Simulation summary

At the r2SCAN meta-GGA level, Ta in fcc Cu at the Σ = 11 symmetric tilt boundary, GB plane (332), rotation axis [1-10] (Cu substitutional site, 3.3 Å off the boundary plane, 1 solute/1.20 nm²) (remark: this method missed its lab check) shows a segregation energy relative to a substitutional site in bulk Cu (negative = favorable segregation) of -0.16 eV.